monoclinic PtS5Se5Sn4 (Cm, no. 8), two-dimensional (2D) nanosheet, N = 2 layers / optB88-vdW (remark: doubtful) / electron affinity: 5.20 eV
triclinic As2CuMn2O8 (001) (P-1, no. 2), thickness t = 6.2 Å / HSE12 / electron affinity: 4.12 eV
orthorhombic CuK2Se4V (100) (Fddd, no. 70), thickness t = 5.5 Å / HISS / electron affinity: 3.16 eV
HgZn2S2Se (R3m), (11-20) surface, 9.8 Å film / vdW-DF3-opt1 / electron affinity: 4.55 eV
monoclinic AuCdKS2 (010) (P2/c, no. 13), thickness t = 16.0 Å / SCAN+rVV10 / electron affinity: 2.70 eV
rhombohedral MgPbSe2 (11-20) (R3m, no. 160), thickness t = 12.0 Å / sX-LDA / electron affinity: 3.32 eV
Ge8S3SeTe4, two-dimensional (2D) nanosheet / HSE12 (remark: doubtful) / electron affinity: 3.32 eV
monoclinic CaO4W (010) (P2/c, no. 13), thickness t = 11.5 Å / revTPSS / electron affinity: 3.24 eV